First-principles data

According to r2SCAN meta-GGA, a Ga atom (bonded to 4 O; 3.27 Å from the defect) at an O vacancy holding one H (charge -1; as H on metal; the missing O was bonded to 3 Ga; nearest metals Ga at 1.6 Å, Ga at 1.9 Å, Ga at 2.1 Å, Ga at 3.2 Å and Ga at 3.4 Å) in amorphous-phase Ga2O3 (remark: not checked against measurements; a learned potential made the glass; metals trap two of the electrons; without the cell's charged background, about 0.2 eV higher per unit of positive charge; with the core hole its sign may differ) has an initial-state gallium 1s core-electron binding energy minus its mean value in the film without defects of 0.38 eV and an initial-state Ga 1s core-level binding energy shift relative to the same atom in the defect-free structure of -0.05 eV. At the r2SCAN meta-GGA level, a Ga atom (bonded to 5 O; to 4 O without the defect; 3.74 Å from the defect) at an O vacancy with one H 2.8 Å away (charge -1; as H on metal; the missing O was bonded to 1 Ga and 2 Zn; the metals nearest to the vacant site are Zn at 1.5 Å, Ga at 1.6 Å, Zn at 1.9 Å, Zn at 3.2 Å and Zn at 3.5 Å) in amorphous GaZnO_x (Ga/Zn = 1/5) (remark: not checked against measurements; a learned potential made the glass; metals trap two of the electrons, and in HSE06 such forms are almost never as stable as charge +1; without the cell's charged background, about 0.2 eV higher per unit of positive charge; with the core hole its sign may differ) shows an initial-state gallium 1s core-electron binding energy minus its mean value in the film without defects of -0.11 eV and an initial-state Ga 1s core-level binding energy shift relative to the same atom in the defect-free structure of -0.20 eV. At the r2SCAN meta-GGA level, a Ga atom (bonded to 5 O; 2.69 Å from the defect) at interstitial H (charge +1; as a hydroxyl; nearest metals Ga at 2.4 Å, In at 2.6 Å, Ga at 2.7 Å, Ga at 2.7 Å and In at 3.2 Å) in amorphous 3:2:1 indium-gallium-zinc oxide (remark: not checked against measurements; a learned potential made the glass; without the cell's charged background, about 0.2 eV higher per unit of positive charge; with the core hole its sign may differ) shows an initial-state gallium 1s core-electron binding energy minus its mean value in the film without defects of -0.07 eV and an initial-state Ga 1s core-level binding energy shift relative to the same atom in the defect-free structure of 0.17 eV. At the r2SCAN meta-GGA level, a Ga atom (bonded to 5 O; to 4 O without the defect; 2.55 Å from the defect) at interstitial H (charge +1; as a hydroxyl; nearest metals Zn at 2.4 Å, Zn at 2.5 Å, Ga at 2.6 Å, Zn at 2.7 Å and Ga at 3.0 Å) in amorphous Ga-Zn oxide (Ga:Zn = 2:1) (remark: not checked against measurements; a learned potential made the glass; includes a lasting rearrangement of the glass; without the cell's charged background, about 0.2 eV higher per unit of positive charge; with the core hole its sign may differ) shows an initial-state gallium 1s core-electron binding energy minus its mean value in the film without defects of 0.09 eV and an initial-state Ga 1s core-level binding energy shift relative to the same atom in the defect-free structure of 0.18 eV. At the r2SCAN meta-GGA level, a Ga atom (bonded to 5 O; 2.64 Å from the defect) at interstitial H (charge -1; as a hydroxyl; nearest metals Zn at 2.4 Å, Ga at 2.6 Å, In at 2.7 Å, In at 2.8 Å and Ga at 3.0 Å) in amorphous 2:3:1 indium-gallium-zinc oxide (remark: not checked against measurements; a learned potential made the glass; it may ionize in a larger cell; metals trap two of the electrons, and in HSE06 such forms are almost never as stable as charge +1; without the cell's charged background, about 0.2 eV higher per unit of positive charge; with the core hole its sign may differ) shows an initial-state gallium 1s core-electron binding energy minus its mean value in the film without defects of -0.03 eV and an initial-state Ga 1s core-level binding energy shift relative to the same atom in the defect-free structure of -0.15 eV. At the r2SCAN meta-GGA level, a Ga atom (bonded to 4 O; 3.97 Å from the defect) at an O vacancy holding one H (charge -1; as H on metal; the missing O was bonded to 1 In and 2 Ga; nearest metals Ga at 1.9 Å, In at 2.0 Å, Ga at 2.5 Å, Zn at 2.7 Å and In at 3.1 Å) in amorphous In-Ga-Zn oxide (In:Ga:Zn = 1:2:1) (remark: not checked against measurements; a learned potential made the glass; metals trap two of the electrons, and in HSE06 such forms are almost never as stable as charge +1; includes a lasting rearrangement of the glass; without the cell's charged background, about 0.2 eV higher per unit of positive charge; with the core hole its sign may differ) shows an initial-state gallium 1s core-electron binding energy minus its mean value in the film without defects of -0.15 eV and an initial-state Ga 1s core-level binding energy shift relative to the same atom in the defect-free structure of 0.01 eV. At the r2SCAN meta-GGA level, a Ga atom (bonded to 4 O; 3.92 Å from the defect) at an O vacancy holding one H (charge +1; as H on metal; the missing O was bonded to 1 In and 2 Ga; nearest metals Ga at 1.7 Å, In at 2.2 Å, Ga at 2.4 Å, In at 3.2 Å and Ga at 3.6 Å) in amorphous InGaO_x (In/Ga = 1/2) (remark: not checked against measurements; a learned potential made the glass; without the cell's charged background, about 0.2 eV higher per unit of positive charge; with the core hole its sign may differ) shows an initial-state gallium 1s core-electron binding energy minus its mean value in the film without defects of 0.64 eV and an initial-state Ga 1s core-level binding energy shift relative to the same atom in the defect-free structure of 0.10 eV. According to r2SCAN meta-GGA, a Ga atom (with a share of the trapped electrons; neighbours O at 1.90, 1.90 and 2.00 Å; nearest metal Ga at 2.55 Å; 1.46 Å from the defect) at an O vacancy (charge 0; the missing O was bonded to 1 In and 2 Ga; nearest metals Ga at 1.5 Å, Ga at 1.7 Å, In at 2.3 Å, In at 3.5 Å and In at 3.6 Å) in amorphous InGaO_x (In/Ga = 1/1) (remark: not checked against measurements; a learned potential made the glass; with the core hole its sign may differ) has an initial-state gallium 1s core-electron binding energy minus its mean value in the film without defects of -0.15 eV and an initial-state Ga 1s core-level binding energy shift relative to the same atom in the defect-free structure of 0.00 eV. At the r2SCAN meta-GGA level, a Ga atom (bonded to 5 O; 3.56 Å from the defect) at an O vacancy holding one H (charge -1; as H on metal; the missing O was bonded to 2 In and 1 Zn; nearest metals In at 1.8 Å, In at 1.9 Å, Zn at 2.2 Å, Ga at 2.8 Å and Ga at 3.0 Å) in amorphous InGaZnO4 (remark: not checked against measurements; a learned potential made the glass; the structure isn't a minimum in HSE06; it may ionize in a larger cell; metals trap two of the electrons, and in HSE06 such forms are almost never as stable as charge +1; without the cell's charged background, about 0.2 eV higher per unit of positive charge; with the core hole its sign may differ) shows an initial-state gallium 1s core-electron binding energy minus its mean value in the film without defects of -0.28 eV and an initial-state Ga 1s core-level binding energy shift relative to the same atom in the defect-free structure of -0.03 eV. According to r2SCAN meta-GGA, a Ga atom (bonded to 4 O; 2.72 Å from the defect) at interstitial H (charge -1; as H on metal; nearest metals In at 1.8 Å, Zn at 2.0 Å, Ga at 2.7 Å, In at 2.8 Å and Zn at 2.9 Å) in amorphous In-Ga-Zn oxide (In:Ga:Zn = 3:1:2) (remark: not checked against measurements; a learned potential made the glass; usually not the lowest form at this charge; includes a lasting rearrangement of the glass; without the cell's charged background, about 0.2 eV higher per unit of positive charge; with the core hole its sign may differ) has an initial-state gallium 1s core-electron binding energy minus its mean value in the film without defects of -0.18 eV and an initial-state Ga 1s core-level binding energy shift relative to the same atom in the defect-free structure of -0.07 eV. At the r2SCAN meta-GGA level, a Ga atom (bonded to 5 O; 3.98 Å from the defect) at interstitial H (charge -1; as H on metal; nearest metals Ga at 1.5 Å, Ga at 2.7 Å, Ga at 2.9 Å, In at 3.2 Å and Ga at 3.3 Å) in amorphous InGaO_x (In/Ga = 1/5) (remark: not checked against measurements; a learned potential made the glass; usually not the lowest form at this charge; includes a lasting rearrangement of the glass; without the cell's charged background, about 0.2 eV higher per unit of positive charge; with the core hole its sign may differ) shows an initial-state gallium 1s core-electron binding energy minus its mean value in the film without defects of -0.34 eV and an initial-state Ga 1s core-level binding energy shift relative to the same atom in the defect-free structure of -0.02 eV. At the r2SCAN meta-GGA level, a Ga atom (bonded to 4 O; 3.07 Å from the defect) at an O vacancy holding one H (charge +1; as H on metal; the missing O was bonded to 3 Ga; nearest metals Ga at 1.6 Å, Ga at 2.0 Å, Ga at 3.0 Å, Ga at 3.1 Å and Zn at 3.3 Å) in amorphous GaZnO_x (Ga/Zn = 5/1) (remark: not checked against measurements; a learned potential made the glass; includes a lasting rearrangement of the glass; without the cell's charged background, about 0.2 eV higher per unit of positive charge; with the core hole its sign may differ) shows an initial-state gallium 1s core-electron binding energy minus its mean value in the film without defects of -0.23 eV and an initial-state Ga 1s core-level binding energy shift relative to the same atom in the defect-free structure of 0.11 eV. According to r2SCAN meta-GGA, a Ga atom (with a share of the trapped electrons; neighbours O at 1.86, 1.92 and 1.99 Å; nearest metal Ga at 2.47 Å; 1.73 Å from the defect) at an O vacancy (charge 0; the missing O was bonded to 3 Ga; nearest metals Ga at 1.5 Å, Ga at 1.7 Å, Ga at 2.5 Å, Ga at 3.3 Å and Ga at 3.5 Å) in amorphous 1:4:1 indium-gallium-zinc oxide (remark: not checked against measurements; a learned potential made the glass; with the core hole its sign may differ) has an initial-state gallium 1s core-electron binding energy minus its mean value in the film without defects of 0.02 eV and an initial-state Ga 1s core-level binding energy shift relative to the same atom in the defect-free structure of -0.04 eV. According to r2SCAN meta-GGA, a Ga atom (bonded to 4 O; 2.79 Å from the defect) at an O vacancy holding two H (charge +2; as one H on metal and a hydroxyl; the missing O was bonded to 3 In and 1 Zn; nearest metals In at 2.1 Å, In at 2.3 Å, Zn at 2.3 Å, In at 2.6 Å and Ga at 3.3 Å) in amorphous 4:1:1 indium-gallium-zinc oxide (remark: not checked against measurements; a learned potential made the glass; without the cell's charged background, about 0.2 eV higher per unit of positive charge; with the core hole its sign may differ) has an initial-state gallium 1s core-electron binding energy minus its mean value in the film without defects of 0.06 eV and an initial-state Ga 1s core-level binding energy shift relative to the same atom in the defect-free structure of 0.15 eV. At the r2SCAN meta-GGA level, a Ga atom (bonded to 4 O; to 5 O without the defect; 3.87 Å from the defect) at interstitial H (charge +1; as a hydroxyl; nearest metals Zn at 2.5 Å, In at 2.7 Å, Zn at 2.7 Å, In at 2.8 Å and In at 3.5 Å) in amorphous 2:1:2 indium-gallium-zinc oxide (remark: not checked against measurements; a learned potential made the glass; includes a lasting rearrangement of the glass; without the cell's charged background, about 0.2 eV higher per unit of positive charge; with the core hole its sign may differ) shows an initial-state gallium 1s core-electron binding energy minus its mean value in the film without defects of 0.17 eV and an initial-state Ga 1s core-level binding energy shift relative to the same atom in the defect-free structure of 0.21 eV. According to r2SCAN meta-GGA, a Ga atom (bonded to 4 O; 2.72 Å from the defect) at an O vacancy holding one H (charge -1; as H on metal; the missing O was bonded to 2 Ga and 2 Zn; nearest metals Zn at 1.8 Å, Zn at 2.2 Å, Ga at 2.7 Å, Ga at 3.1 Å and Ga at 3.4 Å) in amorphous 1:3:6 indium-gallium-zinc oxide (remark: not checked against measurements; a learned potential made the glass; it may ionize in a larger cell; metals trap two of the electrons, and in HSE06 such forms are almost never as stable as charge +1; without the cell's charged background, about 0.2 eV higher per unit of positive charge; with the core hole its sign may differ) has an initial-state gallium 1s core-electron binding energy minus its mean value in the film without defects of 0.21 eV and an initial-state Ga 1s core-level binding energy shift relative to the same atom in the defect-free structure of 0.20 eV.